NbCl5 adsorbed on hydroxylated monoclinic ZrO2(-111), with 4.5 bridging OH per nm², coverage 0.75 per nm², intact by r²SCAN+rVV10 (remark: a bond of the surface opens) -> shortest bond from adsorbate Cl to surface Zr 2.77 Å, shortest bond from adsorbate Nb to surface O 1.81 Å, minimum H-bond length, surface O-H···Cl (H···acceptor distance) 2.17 Å, largest change in Nb-Cl bond length on adsorption 0.252 Å